Simulation summary

[r2SCAN] C2Hf3N (P-3m1), [0001]–[1-100] shear strain: +3.6%: mean distance to the nearest neighbour = 2.252 Å, shortest distance from N to its first shell of neighbours = 2.266 Å, longest distance from N to its first shell of neighbours = 2.357 Å
[MACE-MPA-0 (machine-learned potential)] Al2Ga2SSe2Te3 (P1): formation energy = -0.55 eV/atom
[GW (G0W0 from PBEsol)] Se3TeW2 (P3m1), biaxially strained by +1.5% in the (0001) plane: computed smallest direct gap = 1.306 eV
[PBEsol] bismuth(III) oxide (R-3c): lattice constant a = 6.313 Å, lattice constant c = 13.82 Å, density = 9.732 g/cm³, mean distance to the nearest neighbour = 2.263 Å; vs observed: Bi2O3 (α (bismite), P21/c): density = 9.371 g/cm³ (298 K, X-ray density)
[LDA] ScInW2N6 (Pm) (remark: doubtful: it includes the strain energy of another functional's geometry): formation energy = -0.80 eV/atom
[HSE06] Lu3GeSe2 (Immm), on the lattice of Sc3GeSe2 (remark: without LO-TO splitting): highest zone-center phonon frequency = 240 cm-1
[r2SCAN] chalcopyrite cadmium tin arsenide (I-42d): volume = 28.4 Å³/atom
[r2SCAN0] cesium hexafluoroosmate(V) (R-3), under uniaxial strain of +1.5% in the [1-100] direction: computed band gap = 5.02 eV